TiB2 in P6/mmm, no. 191, AlB2 structure, under uniaxial tensile stress along [2-1-10]; r2SCAN; volume change (at 1% tensile strain): 0.7 %; volume change (at 2.5% tensile strain): 1.8 %; volume change (at 5% tensile strain): 3.8 %; volume change (at 7.5% tensile strain): 5.7 %; volume change (at 10% tensile strain): 7.7 %; volume change (at 12.5% tensile strain): 9.7 %
CuBe in Pm-3m, no. 221, (110)[001] shear loading, all other σ_ij = 0; r2SCAN; volume change (at 1.4% shear strain): 0.0 %; volume change (at 3.5% shear strain): 0.0 %; volume change (at 7% shear strain): 0.3 %; volume change (at 10.5% shear strain): 0.7 %